compound  space group  case  method  remark  surface energy γ [J m⁻²]
CdCuSe2  R3m  (11-20) surface, 6.0 Å film  GGA-PBE  doubtful: it includes the strain energy of another functional's geometry  0.31